According to PET-OMat-S (machine-learned potential), Ga$_{4}$As$_{3}$N in P$\bar{4}$3m, cubic has a mixing energy relative to GaAs and GaN in the F$\bar{4}$3m structure of 178.7 meV atom⁻¹.